Simulation summary

| Crystal | Space group | System | Method | Result |
|---|---|---|---|---|
| RhZr3 | Pm-3n | - | PET-OMat-S (machine-learned potential) | volume 20.0 Å³ per atom |
| Au4BaPb4Sr3 | C2/m | keeping the BaSr3Au4Sn4 lattice | WC | theoretical band gap 0.00 eV |
| Mn2CoInN | P4/mmm | - | PBEsol+DMFT | largest lasting moment of a d shell in the paramagnet 2.163 μB; largest instantaneous moment of a d shell 2.753 μB |
| tarbuttite (HO5PZn2) | - | - | DFT-PBEsol | mean electron mass 0.41 electron masses |